{"formula": "Cu", "sg": "Fm-3m", "case": "Mo-Ti complex formed by replacing two Cu atoms with one Mo and one Ti, 108-site supercell, pair separation 2.49 Å, lattice-site separation 2.53 Å, 4 common host neighbors", "xc": "r2SCAN meta-GGA", "d_min(Ti-Cu) [Å]": 2.57, "distance of the titanium atom from its nominal lattice position [Å]": 0.03}
{"formula": "zero-bias junction of w-Al0.67Sc0.33N(0001) with Ti-terminated TiN(111) on both sides", "case": "8 cation planes thick, ordered alloy with zigzag chains of the rarer cation, rock-salt TiN strained to fit the film, abrupt single-domain model, with 1/3 H added for each outermost cation at its top interface, polarized away from the top interface, planes counted from the interface that the polarization points away from", "xc": "r2SCAN+rVV10", "remark": "not checked against measurements; the electrode is strained by up to 5.6%", "local density of states at the Fermi energy in cation plane 1 [per eV per cation]": 0.038, "local density of states at the Fermi energy in cation plane 2 [per eV per cation]": 0.0051, "local density of states at the Fermi energy in cation plane 3 [per eV per cation]": 0.00048, "local density of states at the Fermi energy in cation plane 4 [per eV per cation]": 7.8e-05, "local density of states at the Fermi energy in cation plane 5 [per eV per cation]": 0.00020, "local density of states at the Fermi energy in cation plane 6 [per eV per cation]": 0.00096}
{"formula": "monoclinic ZrO2", "sg": "P21/c", "case": "Cl–Mg defect pair (Cl_O–Mg_Zr), charge -2, spin 1/2, on the O site with 3 Zr at a mean 2.09 Å, about C1 symmetry, nucleus: Zr with 7 O at 2.07 to 2.27 Å, 3.18 Å from the atom with the most spin", "xc": "r2SCAN on HSE06 geometries", "remark": "not checked against measurements", "quadrupolar coupling constant of ⁹¹Zr [MHz]": -10.5}
{"formula": "substitutional La on the Hf site in amorphous Hf41Si11N48", "case": "sample mean, one value per site", "xc": "RPBE on r2SCAN geometries", "remark": "not checked against measurements; a learned potential made the glass; sites were chosen for an easy hop of the host's atom", "Eb(solute–V_Hf), neighbouring pair, positive for attraction [eV]": 0.47}